{"compound": "Cd1 F2", "system": "atomically thin sheet, +2% equibiaxial in-plane strain", "method": "r²SCAN", "ionization potential [eV]": 8.97}
{"compound": "Tl2Ga2SeSTe2", "system": "sheet", "method": "PBEsol+D3(BJ)", "remark": "doubtful", "ionization potential [eV]": 5.14}
{"compound": "Ga1 S2 Tl1", "system": "atomically thin sheet, -1% equibiaxial in-plane strain", "method": "LDA", "remark": "doubtful", "ionization potential [eV]": 6.57}
{"compound": "ReNbS2Te2", "system": "sheet, +3.6% biaxial strain in its plane", "method": "HSE06", "remark": "doubtful", "ionization potential [eV]": 4.64}
{"compound": "In1 Sb1 Te3", "system": "atomically thin sheet, +3.2% equibiaxial in-plane strain", "method": "GGA-PBE", "remark": "doubtful", "ionization potential [eV]": 5.42}
{"compound": "Se6 Ti1 Zr2", "system": "atomically thin sheet", "method": "HSE06", "remark": "doubtful: the step to a band edge, which was taken from another method's bands, may not hold here", "ionization potential [eV]": 5.58}
{"compound": "Al2 Ga1 In3 S6", "system": "atomically thin sheet", "method": "LDA", "remark": "doubtful", "ionization potential [eV]": 6.90}
{"compound": "Ge1 Se1", "system": "atomically thin sheet", "method": "GGA-PBEsol", "ionization potential [eV]": 4.28}
{"compound": "WMoS3Se", "system": "sheet, -0.8% uniaxial strain in its plane, at right angles to a shortest lattice vector", "method": "GGA-PBEsol", "remark": "doubtful", "ionization potential [eV]": 5.85}
{"compound": "GaSe", "system": "sheet, +1.6% biaxial strain in its plane", "method": "HSE06@PBE", "ionization potential [eV]": 6.24}
{"compound": "Hf1 Se2", "system": "atomically thin sheet", "method": "HSE06", "ionization potential [eV]": 6.10}
{"compound": "O2 Pb1", "system": "atomically thin sheet", "method": "r²SCAN", "ionization potential [eV]": 8.56}
{"compound": "Bi1 Sb2 Sc1 Te6", "system": "atomically thin sheet", "method": "WC", "remark": "doubtful", "ionization potential [eV]": 5.46}
{"compound": "S6 Sn2 Zr1", "system": "atomically thin sheet, -0.5% equibiaxial in-plane strain", "method": "HSE06@PBE", "ionization potential [eV]": 7.22}
{"compound": "Ge1 Sb2 Se4", "system": "atomically thin sheet", "method": "GGA-PBE", "remark": "doubtful", "ionization potential [eV]": 4.86}
{"compound": "GeS", "system": "sheet", "method": "r2SCAN+rVV10", "ionization potential [eV]": 4.70}